At the r²SCAN+rVV10 level, the NbOI2-type HfOCl2 monolayer (lowest form kept from a search in a 1×1 cell, on the polar form's lattice, space group Pmma) (remark: not checked against measurements; it has no polar well; only roughly relaxed, and may have returned to the polar or another known form) shows an energy relative to the polar phase of -26.00 meV per 8-atom cell, a magnitude of the dipole potential step across it of 0.00 V and a thickness from atomic positions (z_max − z_min) of 3.47 angstrom.

According to DFT (PBEsol), a 5-atom Bi cluster on Al(111) (lowest form found, unreacted with the surface) (remark: the same calculation in r2SCAN+rVV10 missed its lab check) has an energy per atom to break the cluster up completely into isolated adatoms on the surface of -0.08 eV, a detachment energy of one atom to an isolated adatom of -0.01 eV, an energy released per atom on forming the adsorbed cluster from free gas-phase atoms (positive if exothermic) of 3.16 eV and an energy cost of dividing into two surface-bound clusters with 3 and 2 atoms of 0.01 eV.

According to TASK, N_O near the a-SiO2/a-InGaZnO4 interface (2.5 Å deep in the a-InGaZnO4 layer measured from interface 1, bonded to 1 Ga, 1 In and 1 Zn) (remark: one site in one model; a nearby site is lower; a lower state of another sort isn't counted; includes a wider rearrangement of the stack; not converged with the cell's size; the same calculation in HSE06 missed its lab check) has an effective electron correlation energy, U_eff, of the defect in charge state +2 of 0.69 eV.

At the r2SCAN meta-GGA level, an O atom (bonded to 1 In and 2 Ga; 3.63 Å from the defect) at interstitial H (charge +1; as a hydroxyl; nearest metals Ga at 2.3 Å, Ga at 2.4 Å, In at 2.8 Å, Ga at 3.0 Å and Ga at 3.0 Å) in amorphous In-Ga-O with In:Ga = 1:2 (remark: such values missed their lab check; a learned potential made the glass) shows an electric quadrupole coupling constant C_Q of the O-17 nucleus of 3.99 MHz and an EFG tensor asymmetry of 0.39.

At the r2SCAN meta-GGA level, K migration by the vacancy mechanism in Ru2Al3 (I4/mmm) (on Ru's site, paired with a vacancy of Ru, rich limits set by the pure elements or spontaneous vacancies, ignoring other compounds) (remark: this method missed its lab check; may not be converged with the cell's size; diffusion in real samples may be far faster) shows a Ru-rich activation energy for diffusion via equilibrium vacancies of 4.92 eV and an Al-rich activation energy for diffusion via equilibrium vacancies of 3.01 eV.

According to LAK on r²SCAN geometries, an O atom (bonded to 3 In; to 4 In without the defect; 2.35 Å from the defect) at an O vacancy (charge +2; the missing O was bonded to 4 In; nearest metals In at 2.0 Å, In at 2.6 Å, In at 2.6 Å, In at 2.7 Å and In at 3.6 Å) in amorphous indium gallium zinc oxide with an atomic ratio of In:Ga:Zn = 4:1:1 (remark: such values missed their lab check; a learned potential made the glass; includes a lasting rearrangement of the glass) has an electric quadrupole coupling constant C_Q of the O-17 nucleus of 2.60 MHz.

According to r²SCAN + transition-state theory with a kT/h prefactor, missing N atom near the interface of a SiO2 film on GaN(1-100) (0.5 Å into the GaN from interface 1, total charge +1, reaction: the N vacancy + H2 → 2 H on its cations) (remark: one path at one site in one model; may include a change elsewhere in the stack; only one step of a longer route, starting from an intermediate; not checked against measurements) has a base-10 logarithm of the zero-point-corrected forward rate in s⁻¹ at 125 °C of 10.1, a base-10 logarithm of the zero-point-corrected forward rate in s⁻¹ at 400 °C of 11.5, a log10 kr (s⁻¹, ZPE-corrected, T = 125 °C) of -6.1 and a log10 kr (s⁻¹, ZPE-corrected, T = 400 °C) of 1.9.

At the r2SCAN meta-GGA level, a regular Si-N bond near the interface of nitrided SiO2 on the polar faces of 4H-SiC (0.3 Å into the amorphous SiO2 from interface 1, the Si face, (0001), of 4H-SiC against nitrided SiO2, total charge 0, reaction: Si-N + NH3 → Si-NH2 + H-N) (remark: one path at one site in one model; more than one step, with one saddle converged; not checked against measurements) shows a forward activation energy of 3.03 eV and a backward barrier of 0.83 eV.